DFT results

Task: estimate the HISS result for B on Hf's site in monoclinic HfO2 [P21/c] (net spin 2 μB at charge +1 and 1 μB at charge 0) (remark: it has rearranged away from the named sites; the same atoms are lower as another defect; the host also self-traps holes; such values missed their lab check).
Answer: vertical photoionisation energy for hole release from charge state +1 2.49 eV